## monoclinic HgCd2S3 (space group Cc, No. 9), Cd antisite on the Hg site, in the growth that favours it most
r²SCAN+rVV10 with HSE06 band edges results
E_form (EF at midgap): -0.09 eV

## pseudowollastonite (monocalcium silicate) (space group C2/c, No. 15), missing Ca atom, site 4a at 0 0 0, in the growth that favours it most
r²SCAN with HSE06 band edges results
remark: further charges may be stable
E_form (EF at midgap): 1.65 eV